Calculated properties

DFT-r2SCAN gives Br trapped at a vacancy of Sc in Al3Sc [Pm-3m] (Br next to 12 Al) a closest Br-Al contact of 2.88 angstrom and an off-center displacement of Br from the vacancy at the nearest ideal Sc site of 0.00 angstrom.